Computed values

Q: What does PET-MAD-S 1.6 (machine-learned potential) give for AgCuNiSn in F$\bar{4}$3m (+1% (001) biaxial strain)?
A: The E$_{strain}$ is 0.293 meV atom⁻¹ and the average of the two in-plane principal stresses (tension taken as positive) is 0.374 GPa.

Q: What does PET-MAD-S 1.6+D3(BJ) (machine-learned potential) give for SnMoS$_{4}$ in P$\bar{6}$m2 (-0.75% (0001) biaxial strain)?
A: The E$_{strain}$ is 1.770 meV atom⁻¹ and the average of the two in-plane principal stresses (tension taken as positive) is -1.904 GPa.